GaBrI2 [Cm], on the lattice of AlBrI2; r2SCAN+D3(BJ); calculated band gap 2.1 eV